MgLi₂ (No. 227), (001) in-plane biaxial strain of +1% by GGA-PBEsol -> calculated density 1.056 g/cm3, mean NN distance 2.914 Å, shortest Mg–neighbor distance in the first coordination shell 3.220 Å, largest Mg–ligand distance in the first coordination shell 3.392 Å, (001) out-of-plane strain -0.702 %
4H-SiC, uniaxially strained by +2.4% along [1-100], zero transverse strain by PW91 -> E_strained − E_unstrained 8.744 meV/atom, stress along the uniaxial loading direction (positive for tension) 11.14 GPa
15R-ZnS, uniaxial strain ∥ [11-20]: -2.4% by GGA-PBEsol -> lattice parameter a 3.792 Å, unit-cell parameter c 46.68 Å, calculated density 4.248 g/cm3, mean NN distance 2.309 Å, shortest S–neighbor distance in the first coordination shell 2.309 Å, largest S–ligand distance in the first coordination shell 2.321 Å [measured: unstrained ZnS (15R, R3m): a = 3.82, c = 46.8 Å (hexagonal axes); unstrained ZnS (wurtzite, P63mc): density 4 g/cm³ (specific gravity)]
γ-CuI (F-43m), +2% biaxial strain in the (111) plane by RPBE+U -> theoretical band gap 1.68 eV [measured: unstrained CuI (F-43m): band gap 3.0 eV]